DFT results

With RPBE on r2SCAN geometries, we obtain for vacancy-mediated Sc diffusion in tantalum nitride (P-6m2, #187) (Ta-site substitutional–vacancy pair, vacancy also on the Ta site) (remark: the same calculation in r2SCAN missed its lab check) a diffusion activation energy at constant vacancy concentration of 3.15 eV.
With r2SCAN, we obtain for vacancy-mediated Mn diffusion in trimolybdenum silicide (Pm-3n, #223) (Mo-site substitutional–vacancy pair, vacancy also on the Mo site) (remark: this method missed its lab check; an upper bound) a diffusion activation energy at constant vacancy concentration of 2.55 eV.
Calculations on vacancy-mediated Hf diffusion in ditungsten carbide (P-31m, #162) (W-site substitutional–vacancy pair, vacancy also on the W site) with PBEsol on r2SCAN geometries (remark: the same calculation in r2SCAN missed its lab check) yield a diffusion activation energy at constant vacancy concentration of 3.10 eV.
With optB86b-vdW on r2SCAN geometries, we obtain for vacancy-mediated Sn diffusion in nickel disilicide (Fm-3m, #225) (Si-site substitutional–vacancy pair, vacancy also on the Si site) (remark: the same calculation in r2SCAN missed its lab check; an upper bound) a diffusion activation energy at constant vacancy concentration of 0.83 eV.
With RPBE on r2SCAN geometries, we obtain for Nb migration by the vacancy mechanism in TaSi2 (P6222) (on Ta's site, paired with a vacancy of Ta) (remark: the same calculation in r2SCAN missed its lab check; an upper bound) a diffusion activation energy at constant vacancy concentration of 5.28 eV.
With r2SCAN, we obtain for vacancy-mediated Y diffusion in nickel monoaluminide (Pm-3m, #221) (Al-site substitutional–vacancy pair, vacancy also on the Al site) (remark: this method missed its lab check) a diffusion activation energy at constant vacancy concentration of 1.63 eV.
With PBEsol on r2SCAN geometries, we obtain for vacancy-mediated Pd diffusion in TiRu (Pm-3m, #221) (Ti-site substitutional–vacancy pair, vacancy also on the Ti site) (remark: the same calculation in r2SCAN missed its lab check; may not be converged with the cell's size; an upper bound) a diffusion activation energy at constant vacancy concentration of 3.07 eV.
With RPBE on r2SCAN geometries, we obtain for vacancy-mediated Re diffusion in AlIr (Pm-3m, #221) (Al-site substitutional–vacancy pair, vacancy also on the Al site) (remark: the same calculation in r2SCAN missed its lab check; an upper bound) a diffusion activation energy at constant vacancy concentration of 2.41 eV.
With PBEsol on r2SCAN geometries, we obtain for vacancy-mediated Au diffusion in zirconium disilicide (Cmcm, #63) (replacing Si, paired with a vacancy on the Si sublattice, axis lengths c < a < b) (remark: the same calculation in r2SCAN missed its lab check) a diffusion activation energy at constant vacancy concentration of 1.61 eV.
With optB86b-vdW on r2SCAN geometries, we obtain for vacancy-mediated Al diffusion in ruthenium monosilicide (Pm-3m, #221) (Si-site substitutional–vacancy pair, vacancy also on the Si site) (remark: the same calculation in r2SCAN missed its lab check) a diffusion activation energy at constant vacancy concentration of 2.40 eV.
Calculations on vacancy-mediated Re diffusion in trinickel silicide (Pm-3m, #221) (Ni-site substitutional–vacancy pair, vacancy also on the Ni site) with RPBE on r2SCAN geometries (remark: the same calculation in r2SCAN missed its lab check) yield a diffusion activation energy at constant vacancy concentration of 0.88 eV.